DFT results

K2FeCr2O8·2H2O in P-1; HSE06; calculated band gap: 1.82 eV
BaZrSe3 (barium zirconium selenide) in C2221; r²SCAN+rVV10; nearest neighbours (Zr–Se): 2.59 Å; nearest neighbours (Ba–Se): 3.56 Å
Rb2KHoF6 in Fm-3m; r2SCAN; electrons per atom (filled shells, Rb 4p): 6.0; band centre from the valence band top (filled shells, Rb 4p): -7.37 eV; electrons per atom (filled shells, K 3p): 6.0; band centre from the valence band top (filled shells, K 3p): -8.45 eV; electrons per atom (filled shells, Ho 5d): 1.1; band centre from the valence band top (filled shells, Ho 5d): -1.23 eV
Ta2WO6 in P42/mnm; r²SCAN+U; bulk over shear modulus: 2.41; longitudinal sound speed: 6.08 km/s; transverse sound speed: 3.14 km/s; mean sound speed: 3.52 km/s; Debye temperature: 459 K; minimum lattice thermal conductivity: 1.3 W/(m K)
CaYSb in I4/mmm; r²SCAN+rVV10; unscreened plasma energy of free electrons: 2.36 eV; least unscreened plasma energy over polarisations: 1.11 eV; lowest plasmon: 13.22 eV; sunlight absorbed by an opaque piece: 63 %; daylight through a 10 nm film: 49 %; width of hyperbolic range: 0.00 eV
PrPtSb in P63mc; r2SCAN; mean interband ε2 from 800 to 2500 nm: 20
Fr2TlF5 in P4/mmm; r2SCAN; calculated least direct gap: 3.82 eV; calculated band gap with spin-orbit coupling: 3.80 eV; calculated least direct gap with spin-orbit coupling: 3.81 eV
AsTe in P-3m1; r²SCAN+rVV10; plasma frequency: 0.90 eV; rms Fermi velocity: 4.31 ×10⁵ m/s; resistivity times mean free path: 282 ×10⁻¹⁶ Ω m²; lowest plasma frequency: 0.58 eV; highest plasma frequency: 1.02 eV; resistivity times mean free path along best axis: 224 ×10⁻¹⁶ Ω m²
MnCl6F2 in C2/m; r²SCAN+rVV10; nearest neighbours (Mn–F): 1.85 Å; nearest neighbours (Cl–Cl): 2.01 Å; nearest neighbours (Mn–Cl): 2.27 Å
Cs2NbSCl5 in I4mm; r²SCAN+rVV10 shifted to the HSE06 gap; onset of direct absorption at 1 per μm: 3.58 eV; calculated onset above band gap: 0.58 eV; onset of direct absorption at 10 per μm: 3.72 eV; direct absorption at 589 nm: 0.00 per μm; efficiency of an ideal solar cell 0.5 μm thick by direct absorption: 1.4 %
Ag2NiF8 in P21/c; r²SCAN+U; field gradient Vzz (Ag): -23.4 ×10²¹ V/m²; field gradient's asymmetry (Ag): 0.08; field gradient Vzz (Ni): -3.10 ×10²¹ V/m²; field gradient's asymmetry (Ni): 0.23; quadrupole coupling size (Ni): 12.1 MHz; highest NQR line (Ni): 6.13 MHz
La3PaS7 in Cmcm; r²SCAN+rVV10; mean Bader charge (La): 1.97 e; mean Bader charge (Pa): 2.35 e; mean Bader charge (S): -1.18 e
Y3Pd12Sn in P4/mmm; r2SCAN; volume: 16.9 Å³/atom
BaScP in P4/nmm; r²SCAN+rVV10; electrons per atom (filled shells, Ba 5p): 6.0; band centre from the Fermi level (filled shells, Ba 5p): -14.39 eV; electrons per atom (filled shells, Sc 3d): 2.0; band centre from the Fermi level (filled shells, Sc 3d): -1.95 eV; electrons per atom (filled shells, P 3p): 4.4; band centre from the Fermi level (filled shells, P 3p): -3.15 eV
AmSi2O2N2 in P1; r2SCAN; electrons per atom (filled shells, Am 6d): 0.9; band centre from the valence band top (filled shells, Am 6d): -5.99 eV; electrons per atom (filled shells, Am 5f): 6.9; band centre from the valence band top (filled shells, Am 5f): -0.29 eV; electrons per atom (filled shells, Si 3p): 1.0; band centre from the valence band top (filled shells, Si 3p): -8.21 eV
Mg2Rh4GaSi in P4/mmm; r2SCAN; resistivity times mean free path along worst axis: 20.2 ×10⁻¹⁶ Ω m²